First-principles data

Crystal & Symmetry & Case & Method & Remark & Result \\
\hline
one Mg atom on a free-standing trigonal-prismatic (1H) MoTe$_{2}$ monolayer lacking one Te atom in the upper face and the Te atom directly beneath it & - & - & r²SCAN+rVV10 & this method missed its lab check; at its deepest site the atom has taken the place of one Mo, which it pushed off & binding energy (at its deepest site, against the free atom, positive if bound) 1.50 eV; energy relative to bulk Mg (at its deepest site) 0.31 eV; energy relative to an adatom on the pristine sheet (at its deepest site) -1.15 eV \\
one Pb atom on free-standing monolayer 1T-SnS2 with one S vacancy in the upper face & - & - & rev-vdW-DF2 on r²SCAN+rVV10 geometries & the same calculation in r2SCAN+rVV10 missed its lab check & binding energy (at its deepest site, against the free atom, positive if bound) 3.39 eV; energy relative to the free atom (at the transition state for passing through) -1.82 eV; energy relative to an adatom on the pristine sheet (at its deepest site) -0.74 eV; energy relative to an adatom on the pristine sheet (at the transition state for passing through) 0.83 eV \\
elemental ruthenium & P6$_{3}$/mmc & pair of Si atoms, each substituting for Ru,, cell with 96 lattice sites, actual separation 4.33 Å, nominal site separation 4.27 Å, 3 mutual host neighbours & r²SCAN & this method missed its lab check on indium's pairs in Cu and Ag; the interaction reaches far, so further shells and periodic images may matter & binding energy (positive if they attract) -0.318 eV \\
nickel monosilicide & Pnma & Pt on one Ni site paired with C displaced from the center of a second, vacant Ni site, MnP structure, 96-atom host supercell, relaxed distance 3.40 Å, ideal site distance 3.85 Å, 2 common host neighbors, C with 4 Si and 1 Ni neighbors & PBEsol on rescaled r²SCAN geometries & not checked against measurements; may include binding to the vacancy beside C; the interaction reaches far, so further shells and periodic images may matter & binding energy (positive if they attract) 0.093 eV \\
ruthenium monoaluminide & Pm$\bar{3}$m & Si_Al + O_i defect complex, CsCl prototype, 108-site cell, d = 1.74 Å, non-overlapping host neighbour shells, O neighbours: 1 Al + 4 Ru & r²SCAN & not checked against measurements & binding energy (positive if they attract) -0.395 eV \\
one Cs atom on free-standing monolayer 1T-PtSe2 with two Se vacancies, one in each face and as close as they can be & - & - & rev-vdW-DF2 on r²SCAN+rVV10 geometries & the same calculation in r2SCAN+rVV10 missed its lab check & binding energy (at its deepest site, against the free atom, positive if bound) 3.04 eV; energy relative to the free atom (at the transition state for passing through) 0.52 eV; energy relative to an adatom on the pristine sheet (at its deepest site) -1.09 eV; energy relative to an adatom on the pristine sheet (at the transition state for passing through) 2.46 eV \\
one Si atom on free-standing graphene with a single C vacancy whose 3 rim atoms are replaced by N & - & - & rev-vdW-DF2 on r²SCAN+rVV10 geometries & barely checked against measurements & binding energy (at its deepest site, against the free atom, positive if bound) 6.73 eV; energy relative to an adatom on the pristine sheet (at its deepest site) -6.04 eV \\
single V atom on S-deficient freestanding monolayer GaS, one S atom removed from the top surface & - & - & RPBE on r²SCAN+rVV10 geometries & the same calculation in r2SCAN+rVV10 missed its lab check & binding energy (at its deepest site, against the free atom, positive if bound) 3.73 eV; energy relative to the free atom (at the transition state for passing through) -0.93 eV; energy relative to an adatom on the pristine sheet (at its deepest site) -2.33 eV; energy relative to an adatom on the pristine sheet (at the transition state for passing through) 0.47 eV \\
copper & Fm$\bar{3}$m & pair of substitutional Co and Cl atoms on the Cu sublattice, cell with 108 lattice sites, actual separation 4.39 Å, nominal site separation 4.37 Å, 2 mutual host neighbours & RPBE on rescaled r²SCAN geometries & the same calculation in r2SCAN missed its lab check on indium's pairs in Cu and Ag & binding energy (positive if they attract) 0.034 eV \\
elemental rhodium & Fm$\bar{3}$m & pair of Mn atoms, each substituting for Rh,, spin-up/spin-down pair at r = 4.65 Å, sites 4.66 Å apart in the undistorted lattice, 2 matrix atoms neighbouring both, periodic cell of 108 sites & r²SCAN & this method missed its lab check on indium's pairs in Cu and Ag; this functional magnetizes the host in some of these cells, perhaps spuriously & binding energy (positive if they attract) -0.002 eV \\
Mo & Im-3m & Cl-O pair (Cl on Mo's site and interstitial O), 108-site supercell, 4.08 Å apart, sharing 1 host neighbour, O beside 5 Mo & RPBE on rescaled r²SCAN geometries & not checked against measurements; the interaction reaches far, so further shells and periodic images may matter & binding energy (positive if they attract) 0.254 eV \\
cobalt metal & Fm$\bar{3}$m & Cu_Co + C_i defect complex, supercell of 108 sites, pair distance 1.93 Å, 4 shared host neighbours, C with 5 neighbouring Co & r²SCAN & not checked against measurements; r2SCAN overstates cobalt's moment & binding energy (positive if they attract) -0.012 eV \\
one Cs atom on free-standing monolayer h-BN with a six-atom hole (one ring) & - & - & RPBE on r²SCAN+rVV10 geometries & the same calculation in r2SCAN+rVV10 missed its lab check & binding energy (at its deepest site, against the free atom, positive if bound) 2.46 eV; energy relative to the free atom (at the transition state for passing through) -2.05 eV; energy relative to an adatom on the pristine sheet (at its deepest site) -2.56 eV; energy relative to an adatom on the pristine sheet (at the transition state for passing through) -2.15 eV \\
iridium & Fm$\bar{3}$m & Mn_Ir + H_i defect complex, supercell of 108 sites, pair distance 1.98 Å, 4 shared host neighbours, H with 5 neighbouring Ir & RPBE on rescaled r²SCAN geometries & not checked against measurements & binding energy (positive if they attract) 0.146 eV \\
V adatom on free-standing single-layer 1H-MoS$_{2}$ containing three empty S columns about one ring & - & - & r²SCAN+rVV10 & this method missed its lab check & binding energy (at its deepest site, against the free atom, positive if bound) 5.01 eV; energy relative to the free atom (at the transition state for passing through) -3.45 eV; energy relative to bulk V (at its deepest site) -0.10 eV; energy relative to bulk V (at the transition state for passing through) 1.47 eV; energy relative to an adatom on the pristine sheet (at its deepest site) -2.58 eV; energy relative to an adatom on the pristine sheet (at the transition state for passing through) -1.01 eV \\
single Sc atom on Se-deficient freestanding monolayer GaSe, one Se atom removed from the top surface & - & - & HSE06+rVV10 on r²SCAN+rVV10 geometries & the same calculation in r2SCAN+rVV10 missed its lab check; a lower state that displaces an atom of the sheet isn't counted & binding energy (at its deepest site, against the free atom, positive if bound) 3.62 eV; energy relative to an adatom on the pristine sheet (at its deepest site) -1.43 eV \\
one Cr atom on free-standing monolayer 1H-MoS2 with two S vacancies, one in each face and as close as they can be, at 6% biaxial tension & - & - & RPBE on r²SCAN+rVV10 geometries & the same calculation in r2SCAN+rVV10 missed its lab check & binding energy (at its deepest site, against the free atom, positive if bound) 2.79 eV; energy relative to the free atom (at the transition state for passing through) -1.31 eV; energy relative to an adatom on the pristine sheet (at its deepest site) -1.34 eV; energy relative to an adatom on the pristine sheet (at the transition state for passing through) 0.14 eV \\
one Pb atom on suspended single-layer 1H-MoTe$_{2}$ containing one Mo vacancy & - & - & RPBE on r²SCAN+rVV10 geometries & the same calculation in r2SCAN+rVV10 missed its lab check & binding energy (at its deepest site, against the free atom, positive if bound) 2.30 eV; energy relative to the free atom (at the transition state for passing through) -0.82 eV; energy relative to an adatom on the pristine sheet (at its deepest site) -1.64 eV; energy relative to an adatom on the pristine sheet (at the transition state for passing through) -0.16 eV \\